Simulation summary

- WSSe (space group R3m, no. 160): GFN1-xTB (tight binding) (remark: doubtful: it relaxed to a cell whose proportions differ from the given one's by over 8%) energy difference ΔE with respect to the P3m1 arrangement having 13% dissimilar-atom pairs -2.422 meV atom⁻¹